Computed values

compound & symmetry & case & method & remark & result \\
\hline
the reaction N2H4* → NH2NH* + H* on Ir(111) precovered with 1.9 hfac per nm² & - & 1.61 nm² cell, hfac: hexafluoroacetylacetonate & RPBE//rev-vdW-DF2 & the barrier may be too high, as the path starts above the reactants' lowest state & activation energy from the adsorbed reactant 0.91 eV; Ea,rev (from separately adsorbed products) 1.03 eV \\
gas-phase protolysis Co(EtCp)2 + HI → Co(EtCp)I + EtCpH & - & EtCpH: 1-ethylcyclopentadiene & PW6B95-D3(BJ)//ωB97X-D3(BJ) & the same calculation in ωB97M-V missed its lab check on transition metals' reaction enthalpies & molar reaction enthalpy ΔrH at T = 298 K -10.2 kJ mol⁻¹ \\
an extra H atom in amorphous Ti47N33O20 & - & in one cell, at the most stable site, with nearby atoms Ti 1.84, Ti 1.92, Ti 1.95, Ti 2.19 Å away & r²SCAN & a learned potential made the glass & H vibrational frequency (frozen host, lowest of three modes) 595 1/cm; partial-Hessian vibrational frequency (only the H atom displaced, middle of three modes) 1295 1/cm; ω_max of the three H vibrational modes in the frozen-host approximation 1609 1/cm \\
arsenic adatom on a free-standing trigonal-prismatic (2H) WSe2 monolayer & - & - & rev-vdW-DF2 & - & favoured charge state q for EF in the middle of the gap 0.00 e \\
Ta & Im-3m, #229 & substitutional S dopant & r²SCAN & the same calculation in PBEsol missed its lab check & V_rel -1.2 Å3; lowest (most negative or least positive) strain derivative of the formation energy among defect orientations, (110) biaxial tension 3 meV/%; largest (most positive or least negative) strain derivative of the formation energy among defect orientations, (110) biaxial tension 21 meV/%; dE_f/dε for uniaxial stress ∥ [100] (ε > 0 in tension, min. over orientations) -12 meV/%; strain derivative of the defect formation energy for uniaxial stress along [100] (tensile strain positive), maximum over defect orientations 12 meV/% \\
free-standing ZrO2 slab (parent phase: polar orthorhombic Pca21, orientation: (111), cation layers: 6) & - & polar axis c, with 1 × (OH⁻ added on the positive face and H⁺ added on the negative face), doped with 1 Ge for Zr per 46 Å² cell, dopants in the middle layers & r²SCAN+rVV10 & not checked against measurements; sensitive to the arrangement of H; the k-mesh can miss a band edge & ionization energy at the positive polar face 6.55 eV; IP on the negative side of the polarization 5.79 eV; electron affinity of the positive polar surface 2.75 eV; depth of the conduction band minimum below the vacuum level of the negative polar face 2.00 eV; calculated band gap (counting any surface states) 3.79 eV \\
amorphous Al2O3 on amorphous SiO2 & - & O atom (bonded to 2 Al at 1.68 to 1.70 Å with an angle of 164°; 3.0 Å from the defect's centre; 4.8 Å into the amorphous Al2O3 from the interface) at an O vacancy with added 2 H (charge 0; 2.2 Å into the amorphous Al2O3 from the interface) in a stack & PBEsol ΔSCF on HSE06 geometries & atoms' shifts narrowly missed their lab check; one small model of the interface & O 1s binding energy shift relative to the average inside the defect-free amorphous Al2O3 -1.20 eV; initial-state component of the O 1s binding-energy shift, referenced to the average peak position inside the pristine a-Al2O3 -1.12 eV; final-state term in ΔEB(O 1s), taking the interior mean of the defect-free amorphous Al2O3 as zero -0.08 eV \\
germanium (space group Fd-3m) with a substitutional zinc concentration of 1.4×10²¹ atoms/cm³ (3.12 at.%) & - & periodic dopants in the neutral charge state, undoped r2SCAN lattice vectors, spin-orbit effects omitted, bottom of the conduction band taken at L & HSE06 on r²SCAN geometries & this method missed its lab check & optical bandgap increase of the undoped host with as many holes in a homogeneous neutralizing background 1.225 eV; optical mass m_opt with the acceptors replaced by host atoms and jellium at the same hole count 0.357 m_e; unscreened plasma energy of the undoped host at the same hole concentration with a jellium background 3.25 eV \\
amorphous Ga-Zn-O with Ga:Zn = 2:1 & - & O atom (of a hydroxyl; neighbours Ga at 1.86 Å (which has 4 O), Ga at 2.00 Å (5 O); H at 0.979 Å; 0.98 Å from the defect) at interstitial H (charge -1; as a hydroxyl; nearest metals Ga at 2.4 Å, Ga at 2.6 Å, Ga at 2.9 Å, Zn at 3.0 Å and Ga at 3.1 Å) & r²SCAN ΔSCF & a learned potential made the glass; metals trap two of the electrons; without the cell's charged background, about 0.2 eV higher per unit of positive charge & oxygen 1s core-level binding energy minus its mean value in the film without defects 1.63 eV \\
amorphous In-Zn-O with In:Zn = 1:2 & - & O atom (bonded to 4 Zn; 2.62 Å from the defect) at an O vacancy holding two H (charge 0; as two H on metals; the missing O was bonded to 1 In and 3 Zn; nearest metals Zn at 1.8 Å, In at 1.8 Å, Zn at 2.2 Å, Zn at 2.7 Å and In at 3.2 Å) & r²SCAN & not checked against measurements; a learned potential made the glass; with the core hole its sign may differ & O 1s XPS binding energy shift (initial-state approximation) referenced to the mean of all O sites in the defect-free film 0.23 eV; O 1s binding energy shift without final-state effects, relative to the same atom in the absence of the defect -0.25 eV \\
orthorhombic (Pca2_1) Hf0.5Zr0.5O2(001) ferroelectric capacitor with N-terminated TiN(111) electrodes at zero bias & - & 8-cation-layer single-domain film, chemically ordered alloy, rock-salt TiN electrodes strained to match it, abrupt interfaces, polarization relative to cubic fluorite, O-enriched top interface (1/2 atom added per outermost cation), polarized toward the bottom electrode & r²SCAN+rVV10 & not checked against measurements; an electrode reconstructed; an electrode reconstructed in the reference capacitor; includes any change in the interface's reconstruction & formation energy of the O-rich interface from the stoichiometric one, referenced to O2 at 0 K without correction -3.95 eV per O added \\
(La, V)-codoped t-HfO2 (P42/nmc) with dopants on 9.38% and 9.38% of cation sites, respectively & - & 0 GPa, Hf26La3V3O64 quasirandom supercell, single configuration & PBEsol & not checked against measurements; the tetragonal cell is distorted, and is tetragonal only on average & one third of the trace of the optical dielectric tensor 5.35 \\
insertion reaction AlH(CH3)2 + SiHCl → Al(SiH2Cl)(CH3)2 in the gas phase & - & - & ωB97X-D3(BJ) & - & length of the first reactant's aluminum–hydrogen bond undergoing reaction 1.59 angstrom; Mayer bond order (MBO) of the reactive Al–H bond in the first reactant 0.94; Hirshfeld atomic charge on aluminum in reactant 1 0.55 e \\
amorphous In2O3 & - & O atom (bonded to 4 In; 3.44 Å from the defect) at an O vacancy holding two H (charge 0; as two H on metals; the missing O was bonded to 3 In; nearest metals In at 2.2 Å, In at 2.3 Å, In at 2.4 Å, In at 3.2 Å and In at 3.2 Å) & r²SCAN & such values missed their lab check; a learned potential made the glass & C_Q (e²qQ/h) of ¹⁷O -2.43 MHz; asymmetry parameter η of the electric field gradient tensor 0.72 \\
restructured amorphous Si3N4 with fluorine and NH & - & one impact of a neutral 15 eV Ar atom, normal incidence, b(H) = 1.77 Å and b(N) = 1.30 Å, with H 0.7 Å above the top and N at it, Ts = 0 K, taken at maximum projectile force & PBEsol on r²SCAN geometries & not checked against measurements; one trajectory, not a mean; a learned potential made the glass & potential energy U, with U = 0 for the slab at rest and the projectile infinitely far away 7.33 eV \\
RhH(PF3)4* → RhH(PF3)3* + PF3* on CO-precovered Rh(111) (5.7 CO/nm²) & - & supercell area of 1.57 nm² & rev-vdW-DF2 & this method missed its lab check on clean surfaces' barriers & activation energy from the adsorbed reactant 0.06 eV \\
GeS2 (amorphous) & - & one CH4 molecule, most stable site in a single supercell, center 3.81 Å from the nearest unperturbed host atom, shortest guest–host distance d(H–S) = 3.12 Å & r²SCAN+rVV10 & not checked against measurements; a learned potential made the glass & incorporation energy relative to the isolated gas species (negative if bound) -0.33 eV; ΔZPE of dissolution 0.03 eV \\
clean AlN(10-10) & - & ordered monolayer of the amine C18H39N (R-NH2 → RNH2*, R = octadecyl), molecules packed at 3.24 per nm², 1 to a cell & rev-vdW-DF2 & this kind of calculation missed its lab check; protons moved, so the layer isn't quite the equation's product & coating thickness t (highest atom of the surface before coating to highest atom of the monolayer, H ignored) 15.2 angstrom \\
Si0.5Ge0.5(100)-(2×1) with its dimer atoms each bearing one H & - & etch step Cl2(g) → Cl (on a further Ge) + Cl (on a further Si), with the surface's Si-Ge parted (the first reaction of Cl2 near the Si-Ge dimer bond of (*Ge)2(*GeH)SiH), near the site: one Ge atom starts bonded to H at 1.54, Si at 2.40, Si at 2.41, Si at 2.44 Å, 1.22 nm² cell & transition-state theory on HSE06-D3(BJ)//r²SCAN+rVV10 & r2SCAN+rVV10 missed its lab check on barriers; another bond may react more easily; one random arrangement of the alloy & log10 of the rate per vacant site in s⁻¹ for barrier crossing from the gas phase, 1 Torr and 25 °C -2.3; log10 of the rate per vacant site in s⁻¹ for barrier crossing from the gas phase, 1 Torr and 250 °C -0.3; log10 of the rate per vacant site in s⁻¹ for barrier crossing from the gas phase, 1 Torr and 600 °C 1.0; base-10 logarithm of the forward rate constant in s⁻¹ at 25 °C, with the adsorbed state as the initial state 4.0; base-10 logarithm of the forward rate constant in s⁻¹ at 250 °C, with the adsorbed state as the initial state 7.4; base-10 logarithm of the forward rate constant in s⁻¹ at 600 °C, with the adsorbed state as the initial state 9.3 \\
amorphous mixed oxide of indium, gallium and zinc in the atomic proportions 1:3:2 & - & Zn atom (bonded to 4 O; to 5 O without the defect; 2.74 Å from the defect) at interstitial H (charge -1; as a hydroxyl; nearest metals Ga at 2.3 Å, Zn at 2.4 Å, Zn at 2.7 Å, In at 2.8 Å and Ga at 2.8 Å) & r²SCAN & not checked against measurements; a learned potential made the glass; metals trap two of the electrons, and in HSE06 such forms are almost never as stable as charge +1; includes a lasting rearrangement of the glass; without the cell's charged background, about 0.2 eV higher per unit of positive charge; with the core hole its sign may differ & Zn 1s XPS binding energy shift (initial-state approximation) referenced to the mean of all Zn sites in the defect-free film 0.11 eV; Zn 1s binding energy shift without final-state effects, relative to the same atom in the absence of the defect 0.34 eV \\
Si(110), with one H on each top Si atom & - & ordered monolayer of the alkyne C20H38 (Si-H* + R-C≡CH → Si-CH=CHR*, R = octadecyl), 3.19 molecules per nm², 2 per cell & optB88-vdW on rev-vdW-DF2 geometries & not checked against measurements & reaction energy per molecule relative to the uncoated surface and gas-phase molecules (negative = favorable) -4.11 eV \\
clean β-Ga2O3 (010) surface after reconstruction & - & recoil ejection of Ga from the surface, initial kinetic energy 20.55 eV on the Ga atom 0.29 Å beneath the highest atom (Ga-O bonds to the surface: 4), velocity 50° from the outward normal at a random open azimuth, 1.37 nm² cell, 0 K, one trajectory & r²SCAN molecular dynamics & - & maximum restoring force F_max on Ga 3.51 eV/Å; upward displacement of the Ga atom at maximum force 0.64 angstrom; polar emission angle as the Ga comes clear of the surface 63 deg; kinetic energy of the outgoing gallium atom transverse to the surface normal as it comes free 6.80 eV; slab kinetic energy at the moment of Ga escape 1.19 eV; maximum slab-atom displacement d_max as the Ga clears the surface 2.63 angstrom \\
Ge(100)-(2×1) with one OH and one H on each dimer (OH all on the same side of the row) and adsorbed H2 & - & molecularly adsorbed at 0.78 per nm² & r²SCAN+rVV10 & - & adsorbate net charge from Bader analysis -0.01 e; vacuum-level change caused by the adsorbate 0.01 eV \\
silicon dangling bond with two Si neighbors and one O neighbor, near the interface between Si(001) and HfO2 & - & 0.6 Å into the Si from interface 2, the lower (001) face of Si against HfO2, total charge -1, reaction: Si-H → H in one of that atom's back bonds & r²SCAN & one path at one site in one model; a carrier stays in the bands, so the reacting atoms have another charge; the same calculation in HSE06 missed its lab check & ΔE‡ (forward) 2.01 eV; reverse activation energy 0.08 eV; EFS − EIS 1.93 eV \\